First-principles data

Calculations on an F atom (in F4Mo; bonded to Mo, and to Hf of the surface) of reacted MoF6 (split into F4Mo (on Hf and O) and 2 × F (on Hf)) on bare (001) surface of monoclinic HfO2 (surface coverage 0.95 nm⁻²) with PBEsol ΔSCF on r2SCAN+rVV10 geometries (remark: its lab check passed, but had no case like this; the surface is metastable, as it has a lower form; other products may be lower) yield a core-level F 1s binding energy (from the vacuum level of the adsorbate-free surface, calibrated to one measured line) of 691.36 eV. Calculations on an F atom (bonded to Si of the surface; F-surface Si 1.64 Å) of reacted XeF2 (split into Xe (with no bond to the surface) and 2 × F (on Si)) on Si(111) surface with each outermost Si atom capped by one Cl atom (surface coverage 0.87 nm⁻²) with PBEsol ΔSCF on r2SCAN+rVV10 geometries (remark: its lab check passed, but had no case like this; other products may be lower) yield a core-level F 1s binding energy (from the vacuum level of the adsorbate-free surface, calibrated to one measured line) of 691.42 eV. With HSE06 ΔSCF, we obtain for an added F atom (bonded to 1 Si at 1.57 Å; 4.8 Å into the amorphous SiO2 from the interface) at a Si dangling bond (backed by three O) with added F (charge 0; 4.6 Å into the amorphous SiO2 from the interface) in a stack of SiO2-covered Si(110) (remark: atoms' shifts narrowly missed their lab check; one small model of the interface) a core-level F 1s binding energy (from the valence band maximum of Si, calibrated to one measured line) of 686.08 eV. Calculations on an F atom (bonded to C; F-C 1.36 Å; one of 3 alike) of intact adsorbed hexafluorobutadiene on pristine AlN(10-10) (surface coverage 1.08 nm⁻²) with r2SCAN ΔSCF on r2SCAN+rVV10 geometries (remark: its lab check passed, but had no case like this; at best metastable, as a reacted form is lower) yield a core-level F 1s binding energy (from the vacuum level of the adsorbate-free surface, calibrated to one measured line) of 691.58 eV. Calculations on an F atom (bonded to N; one of 3 alike) of intact adsorbed NF3 on bare β-Si3N4(0001) (coverage 0.67 per nm²) with r2SCAN ΔSCF on r2SCAN+rVV10 geometries (remark: its lab check passed, but had no case like this; the surface is metastable, as it has a lower form; at best metastable, as a reacted form is lower; less sure, as electrons probably drifted into a level that the hole pulls down) yield a core-level F 1s binding energy (from the vacuum level of the adsorbate-free surface, calibrated to one measured line) of 693.96 eV. With r2SCAN ΔSCF on r2SCAN+rVV10 geometries, we obtain for a surface F atom (bonded to Al; accepting an H bond from O; 0.3 Å above the adsorbate-free surface's top heavy atom) beside intact adsorbed H2O2 on a-Al2O3 with F coverage of 7.2 nm⁻² (surface coverage 0.90 nm⁻²) (remark: its lab check passed, but had no case like this; one small patch, and a learned potential made the glass; the surface is metastable, as it has a lower form; a bond of the surface opens) a core-level F 1s binding energy (from the vacuum level of the adsorbate-free surface, calibrated to one measured line) of 691.82 eV. Calculations on an F atom (bonded to Pt of the surface; one of 2 alike) of reacted F2 (split into 2 × F (on Pt)) on pristine Pt(111) (surface coverage 0.94 nm⁻²) with RPBE ΔSCF on r2SCAN+rVV10 geometries (remark: its lab check passed, but had no case like this; other products may be lower) yield a core-level F 1s binding energy (from the Fermi level, calibrated to one measured line) of 681.38 eV. Calculations on an F atom (bonded to 4 La of the surface) of reacted MoF6 (split into F5MoO (with O from the slab, on La) and F (on La)) on bare hexagonal La2O3(0001) (coverage 0.83 per nm²) with r2SCAN ΔSCF on r2SCAN+rVV10 geometries (remark: its lab check passed, but had no case like this; other products may be lower; a little less sure, as it converged slowly) yield a core-level F 1s binding energy (from the vacuum level of the adsorbate-free surface, calibrated to one measured line) of 689.20 eV. With r2SCAN ΔSCF on r2SCAN+rVV10 geometries, we obtain for an F atom (bonded to 2 In of the surface; one of 2 alike) of reacted ClF3 (split into Cl (on In and P), 2 × F (on In) and F (on P)) on pristine InP(110) (surface coverage 0.68 nm⁻²) (remark: its lab check passed, but had no case like this; other products may be lower) a core-level F 1s binding energy (from the vacuum level of the adsorbate-free surface, calibrated to one measured line) of 689.02 eV. With PBEsol ΔSCF on r2SCAN+rVV10 geometries, we obtain for an F atom (bonded to Hf, and to Zr of the surface; one of 2 alike) of intact adsorbed HfF4 on ZrO2(-111) (monoclinic, hydroxylated, bridging OH at 4.5 nm⁻²) (surface coverage 0.75 nm⁻²) (remark: its lab check passed, but had no case like this; a bond of the surface opens) a core-level F 1s binding energy (from the vacuum level of the adsorbate-free surface, calibrated to one measured line) of 690.15 eV. Calculations on an F atom (bonded to C; one of 6 alike) of intact adsorbed hexafluoroacetylacetone (enol) on pristine Ta(110) (surface coverage 0.81 nm⁻²) with RPBE ΔSCF on r2SCAN+rVV10 geometries (remark: its lab check passed, but had no case like this) yield a core-level F 1s binding energy (from the Fermi level, calibrated to one measured line) of 687.65 eV. With RPBE ΔSCF on r2SCAN+rVV10 geometries, we obtain for an F atom (bonded to Si, and to Mo of the surface) of intact adsorbed SiF2 on pristine Mo(110) (surface coverage 0.89 nm⁻²) (remark: its lab check passed, but had no case like this) a core-level F 1s binding energy (from the Fermi level, calibrated to one measured line) of 685.20 eV. Calculations on an F atom (bonded to 2 Zn of the surface) of reacted HF (split into F (on Zn) and H (on O)) on bare wurtzite ZnO(10-10) (coverage 0.75 per nm²) with HSE06 ΔSCF on r2SCAN+rVV10 geometries (remark: its lab check passed, but had no case like this; other products may be lower) yield a core-level F 1s binding energy (from the vacuum level of the adsorbate-free surface, calibrated to one measured line) of 688.77 eV. Calculations on an F atom (in F5W; bonded to W; F-W 1.86 Å) of reacted WF6 (split into F5W (on Ge and Si) and F (on Si)) on bare Si0.5Ge0.5(100) in the p(2×2) buckled-dimer reconstruction (surface coverage 0.82 nm⁻²) with PBEsol ΔSCF on r2SCAN+rVV10 geometries (remark: its lab check passed, but had no case like this; one random arrangement of the alloy; other products may be lower; less sure, as electrons probably drifted into a level that the hole pulls down) yield a core-level F 1s binding energy (from the vacuum level of the adsorbate-free surface, calibrated to one measured line) of 689.53 eV. Calculations on an F atom (bonded to Ga of the surface) of reacted SF6 (split into F3S (with no bond to the surface), F (on In), F (on As) and F (on Ga)) on pristine In0.5Ga0.5As(110) (surface coverage 0.69 nm⁻²) with PBEsol ΔSCF on r2SCAN+rVV10 geometries (remark: its lab check passed, but had no case like this; the alloy is an ordered stand-in; other products may be lower) yield a core-level F 1s binding energy (from the vacuum level of the adsorbate-free surface, calibrated to one measured line) of 688.99 eV. With r2SCAN ΔSCF on r2SCAN+rVV10 geometries, we obtain for an F atom (in CF; bonded to C) of reacted CF2 (split into CHFO (with OH from the slab, with no bond to the surface) and F (on Mg)) on (111) facet of MgO, hydroxylated to 13.1 bridging OH per nm² (surface coverage 1.09 nm⁻²) (remark: its lab check passed, but had no case like this; other products may be lower; less sure, as electrons probably drifted into a level that the hole pulls down) a core-level F 1s binding energy (from the vacuum level of the adsorbate-free surface, calibrated to one measured line) of 690.98 eV. Calculations on an added F atom (bonded to 1 Al at 1.74 Å; 0.1 Å into the amorphous Al2O3 from the interface) at an As dangling bond (backed by one Al, one Ga and one In) with added F (charge -1; spin moment 1 μB; 0.3 Å into the In0.5Ga0.5As from the interface) in a stack of overlayer of Al2O3 on (001)-oriented In0.5Ga0.5As terminated by arsenic atoms with r2SCAN ΔSCF on HSE06 geometries (remark: atoms' shifts narrowly missed their lab check; one small model of the interface; the alloy is an ordered stand-in; the mean of any spin-split line; the passivant doesn't stay bonded at the defect; the defect has rebonded away from its first site) yield a core-level F 1s binding energy (from the valence band maximum of In0.5Ga0.5As, calibrated to one measured line) of 684.12 eV.